DFT results

1. ScNb₄Fe₅ intermetallic [P4/mmm], +2.4% axial strain in the [100] direction: DFT-PBEsol net magnetization 0.29 μ_B/atom